| formula | symmetry | functional | result |
|---|---|---|---|
| Cu6TlO8I | #225 | r²SCAN | electrons per atom (filled shells, I 5p) 5.6; band centre from the Fermi level (filled shells, I 5p) -2.38 eV; electrons per atom (filled shells, O 2p) 5.0; band centre from the Fermi level (filled shells, O 2p) -4.19 eV |
| Sr3PdSn3Ge2 | P-62m | r²SCAN | formation energy -0.64 eV/atom |
| TiCuTe2 | #11 | r²SCAN | bulk modulus 54 GPa |
| Y4CuPSe2 | P2/m | r²SCAN | reflectance (450 nm) 31 %; reflectance (550 nm) 24 %; reflectance (633 nm) 25 %; reflectance (650 nm) 28 % |